- gas-phase reaction GeCl3(NEt2) → GeCl3(NHEt) + C2H4: transition-state theory on PBE0-D3(BJ) (remark: not checked against measurements) common logarithm of the unimolecular rate coefficient in the high-pressure limit (s⁻¹), 200 °C -18.5, common logarithm of the unimolecular rate coefficient in the high-pressure limit (s⁻¹), 300 °C -12.9, common logarithm of the unimolecular rate coefficient in the high-pressure limit (s⁻¹), 400 °C -8.9
- a-Si3N4 with an areal density of 4.3 per nm² for NH2 and 4.3 per nm² for NH, reaction NH2* + MeSO3H → O3SMe* + NH3 (MeSO3H = methanesulfonic acid), 1.16 nm² of surface per supercell: ωB97M-V//r2SCAN+rVV10 (remark: r2SCAN+rVV10 missed its lab check on barriers; its edge-sharing tetrahedra may be unusually reactive; one patch of a glass that a learned potential made; the slab has a lower form) energy barrier with respect to the adsorbed state 0.38 eV, transition-state level, with the zero of energy at the separated reactants -0.65 eV, largest local barrier along the path, from an on-path minimum 0.48 eV
- a-InGaZnO4 at a low density of 4.75 g/cm³, O atom (bonded to 3 In; 3.75 Å from the defect) at interstitial H (charge -1; as a hydroxyl; nearest metals Zn at 2.4 Å, In at 2.7 Å, In at 2.8 Å, Zn at 2.9 Å and In at 2.9 Å): r²SCAN (remark: not checked against measurements; a learned potential made the glass; metals trap two of the electrons, and in HSE06 such forms are almost never as stable as charge +1; includes a lasting rearrangement of the glass; without the cell's charged background, about 0.2 eV higher per unit of positive charge; with the core hole its sign may differ) O 1s XPS binding energy shift (initial-state approximation) referenced to the mean of all O sites in the defect-free film -0.38 eV, O 1s binding energy shift without final-state effects, relative to the same atom in the absence of the defect -0.08 eV
- gaseous Ru(CO)2(PMe3)⁺, doublet, cation of: dicarbonyl(trimethylphosphine)ruthenium: ωB97X-D3(BJ) sum of Hirshfeld atomic spin populations over the PMe3 ligand 0.01
- interstitial H in amorphous In-Ga-Zn-O with an In:Ga:Zn atomic ratio of 1:2:1, site-averaged: HSE06 + transition-state theory with r2SCAN prefactors (remark: a learned potential made the glass; not checked against measurements; in r2SCAN it would probably ionise first at some sites) log10(rate/s⁻¹) at T = 100 °C, metal-bound H hopping to another metal by the lowest-barrier path, charge -1 1.6, log10(rate/s⁻¹) at T = 250 °C, metal-bound H hopping to another metal by the lowest-barrier path, charge -1 4.9, log10(rate/s⁻¹) at T = 400 °C, metal-bound H hopping to another metal by the lowest-barrier path, charge -1 6.7
- bare CoSi2(111) slab with a Si-Co-Si top trilayer, reaction MoO2Cl2 → MoO2Cl* + Cl*, 1.10 nm² of surface per supercell: rev-vdW-DF2//r2SCAN+rVV10 (remark: not checked against measurements; other bonds change too) reaction energy from the separated reactants to the adsorbed products -2.61 eV
- isolated neutral Mg–Ru diatomic system, lowest state found, φ defined by V(r) = (Z_1Z_2e²/4πε_0r)φ(r): scalar-relativistic r2SCAN (remark: not checked against measurements) Coulomb screening factor for atoms 0.2 Å apart 0.256, Coulomb screening factor for atoms 0.25 Å apart 0.197, Coulomb screening factor for atoms 0.3 Å apart 0.154, Coulomb screening factor for atoms 0.35 Å apart 0.124, Coulomb screening factor for atoms 0.4 Å apart 0.102, Coulomb screening factor for atoms 0.45 Å apart 0.0834
- reaction NH2* + O* → NH* + OH* on the N/Ti-terminated TiN(100) surface: harmonic transition-state theory on optB88-vdW//rev-vdW-DF2 (remark: the same calculation in rev-vdW-DF2 missed its lab check on barriers) log10(k_f/s⁻¹) at 200 °C, per site at unit coverages 6.2, log10(k_f/s⁻¹) at 300 °C, per site at unit coverages 7.2, log10(k_f/s⁻¹) at 400 °C, per site at unit coverages 7.9, base-10 logarithm of the per-site reverse rate constant in s⁻¹ at 300 °C and unit coverages 12.3
- clean TiSi2(001) with the C54 structure, HfCl4 adsorbed on a full inhibitor layer of ethanol (bound by EtOH → C2H5O* + H*; 5.1 per nm²), less one molecule per cell,, 1.57 nm² supercell, gas pressure 10 Pa: transition-state theory on rev-vdW-DF2//r2SCAN+rVV10 (remark: not checked against measurements; the slab has a lower form; with estimated vibrations) log10 of the equilibrium fractional coverage by the intact molecule at 250 °C, ignoring reactions -8.7
- an adlayer of CHC on Si-terminated NbSi2(10-12), 1.53 nm² cell: rev-vdW-DF2 (remark: not checked against measurements; the surface itself rearranges; at best metastable in rev-vdW-DF2; lies above a mixture of thinner and denser layers in rev-vdW-DF2) E_form per adsorbate (mean, 11.7 nm⁻², reference states CH4(g), H2(g)) 3.42 eV
- Ni1 P1 Rh1 in P-62m, r2SCAN lattice parameters and atomic positions: HSE06 + Boltzmann transport with a constant relaxation time (remark: the same calculation in r2SCAN missed its lab check on Hall coefficients for a constant mean free path; the mean Hall coefficient's sign depends on the scattering that is assumed) weak-field ordinary Hall coefficient at 295 K with the magnetic field along the a axis 1.39 ×10⁻¹⁰ m³/C, ordinary Hall coefficient R_0 in the low-field limit (T = 295 K, H ∥ c, negative for electrons) -6.63 ×10⁻¹⁰ m³/C, ordinary R_H at 295 K (low-field limit, directional average, negative if electron-like) -1.28 ×10⁻¹⁰ m³/C
- wurtzite-type Al0.75Sc0.25N with gallium substituted on 8.33% of the cation sites, single-domain, fully relaxed Al32Sc12Ga4N48 supercell, one special quasi-random structure: r2SCAN+rVV10 clamped-ion piezoelectric constant e33 -0.55 C/m2, e33, ionic part 2.67 C/m2, clamped-ion elastic constant C33 390 GPa
- zinc-blende GaSb in F-43m, B on Sb's site, charge -2, no free-carrier scattering, 1e20 defects/cm³: r2SCAN + T-matrix and Boltzmann transport (remark: this method missed its lab check on dopants that give free carriers; the defect's scattering is probably a little low) loss of lattice thermal conductivity (LTC) at 300 K 38 %, defect-induced thermal resistivity at 300 K 17 m K/kW
- clean Ir(111), reaction Si2H6 → SiH3* + SiH3* (dissociative adsorption), slab model with a 1.02 nm² lateral cell: RPBE//r2SCAN+rVV10 (remark: not checked against measurements; other bonds change too) E_rxn (product vs. separated reactants) -3.40 eV
- H_O defect, a single H in place of O, in a-In2O3, charge: +1, H–In bonds: 1.83 Å, 2.13 Å, 2.39 Å, H to nearest O: 2.76 Å: r²SCAN (remark: a learned potential made the glass; this method's wavenumbers just missed their lab check) harmonic ν_max of H 1372 cm-1, net charge on H by Bader partitioning -0.45 e
- bare NiAl(110), etch step CH3F(g) → CH3 (on 1 Al and 2 Ni) + F (on 1 Al) (CH3F breaking its C-F bond), 0.92 nm² cell: rev-vdW-DF2//r2SCAN+rVV10 (remark: not checked against measurements) adsorption energy before reaction (negative if bound) -0.24 eV, product energy with respect to the separated reactants -1.46 eV
- C2/m β-Ga2O3 with 2.5% Zr substitution on the Ga sublattice (9.5×10²⁰ dopants/cm³), periodic array of neutral dopants, site beside 6 O, at the undoped r2SCAN lattice: r²SCAN (remark: the same calculation in HSE06 missed its lab check) relative change in optical effective mass due to spin-orbit coupling for the undoped host with rigid bands at the same electron density 0.0 %
- hydroxylated (001) face of monoclinic-phase HfO2 with bridge-bonded OH at an areal density of 7.6 nm⁻², band of the bend of OH bonded to two Hf (the 3rd highest in wavenumber of 3 such; 2 modes per cell) at the reacting site after the step O-H* + SiMe3(NMe2) → O-SiMe3* + HNMe2, computational cell 1.1 nm² in area: r2SCAN+rVV10 (remark: not checked against measurements; the product may have lower forms) I_IR per cell (E ⊥ surface) 20 km/mol
- fluorinated α-Al2O3(1-102), with 8.2 terminal F and 8.2 bridging F per nm², etch step *AlF3 + HCl(g) → *AlF3-Cl + H (on 1 O) (HCl splitting its H-Cl bond), simulation box with 1.22 nm² in-plane area: HSE06-D3(BJ)//r2SCAN+rVV10 (remark: not checked against measurements; the surface is metastable, as it has a lower form) reactant adsorption energy (negative if bound) -0.20 eV
- W(CH3NCH2)(N(CH3)2) adsorbed on Si-terminated tetragonal WSi2(112): r2SCAN+rVV10//rev-vdW-DF2 (remark: the same calculation in rev-vdW-DF2 missed its lab check) formation energy ΔE_f with respect to solid tungsten and gaseous CH4, NH3 and H2 2.58 eV
- 4H-SiC(000-1) passivated with hydrogen except at the sites involved, reaction SiH3* + H* → SiH2* + H2(g) (elimination from an adsorbed fragment; the group's H leaves with the other site's H) at two neighbouring top atoms (C-SiH3 and C-H), simulation box cross-sectional area: 0.98 nm2: HSE06-D3(BJ)//r2SCAN+rVV10 (remark: not checked against measurements) activation energy 3.75 eV, E_a,rev (from adsorbed products) 1.80 eV
- reaction MoO2F2(g) + Si2H6(g) → MoO2(SiH3)F(g) + SiH3F(g): ωB97M-V//ωB97X-D3(BJ) Eckart transmission coefficient for the highest-energy transition state at 100 °C 1, Eckart transmission coefficient for the highest-energy transition state at 200 °C 1, Eckart transmission coefficient for the highest-energy transition state at 300 °C 1, Eckart transmission coefficient for the highest-energy transition state at 400 °C 1
- gaseous InMe3(NH3), name: amminetrimethylindium: PBE0-D3(BJ)//ωB97X-D3(BJ) (remark: not checked against measurements; the ion is at best metastable; a dipole-bound anion wouldn't show in this basis) adiabatic electron affinity EA_ad (anion fragments into a weakly bound complex) -0.18 eV
- Ru(0001) with O adatoms occupying 25% of the hcp hollow sites in a (2×2) array, reaction H2 → H* + H* (with one H going to the surface's O), 1.01 nm² supercell, gas pressure 10 Pa: transition-state theory on optB88-vdW//r2SCAN+rVV10 (remark: r2SCAN+rVV10 missed its lab check on barriers; the product can fall back, so it assumes a further step that takes 1 s; with estimated vibrations) log10 of the site-normalised net rate (s⁻¹) at 150 °C, parallel reactions not considered -8.0, log10 of the site-normalised net rate (s⁻¹) at 250 °C, parallel reactions not considered -8.6, log10 of the site-normalised net rate (s⁻¹) at 350 °C, parallel reactions not considered -8.9, log10 of the site-normalised net rate (s⁻¹) at 450 °C, parallel reactions not considered -9.2